First-principles data

At the DFT-PBEsol level, a neutral platinum vacancy in platinum(II) sulfide (space group No. 131) (-1% biaxial strain in the (001) plane, 32-atom supercell) shows an avg. 1NN radial relaxation around the defect (+ outward, − inward) of -0.029 Å and a greatest distance moved by any host atom of 0.176 Å. At the HSE06@PBE level, a (001)-oriented γ-lithium aluminum oxide surface (film thickness 7.8 Å) shows a calculated direct band gap of 5.461 eV. According to HSE06@PBE, a (11-20)-oriented ordered Si0.5Ge0.5 surface (space group No. 166) (H-capped slab of thickness 5.9 Å) has a conduction band minimum below the vacuum level of 2.96 eV. According to SevenNet-0 (machine-learned potential), Al2Ga9InN12 (space group No. 8) has a Voigt–Reuss–Hill shear modulus of 88.22 GPa, an E_VRH of 226.8 GPa, a largest normal-mode wavenumber at the simulation cell's Brillouin-zone center of 698.8 cm^-1, an excess enthalpy over a mechanical mixture of Cm InGa3N4 and Cm AlGa3N4 of -6.901 meV atom⁻¹, a VRH Poisson's ratio of 0.286 and an empirical Vickers hardness estimate of 13.32 GPa. According to DFT-r2SCAN, Al substituting for Zn (next to 4 Se) in Mg2Zn2SSe3 (space group P3m1) (25% Al) (remark: doubtful) has a total spin moment per cell of 0.343 Bohr magnetons and a largest atomic spin magnetic moment of 0.075 Bohr magnetons. At the PET-MAD-S 1.6 (machine-learned potential) level, PdSSe (space group No. 14) (remark: doubtful: it relaxed to a cell whose proportions differ from the given one's by over 8%) shows an E_f of -0.34 eV atom⁻¹. According to LAK, a neutral magnesium antisite on the silicon site in chalcopyrite magnesium silicon arsenide (space group No. 122) (32 atoms per supercell) (remark: doubtful) has a total spin moment per cell of 1.926 Bohr magnetons. According to DFT-PBE, the (110) surface of CoPt2Ni (space group Pmmm) (6.5 Å film) has a mean NN distance of 2.603 Å, a slab thickness d between the centres of the outermost atoms of 4.321 Å and a minimum atomic pair distance r_min of 2.588 Å.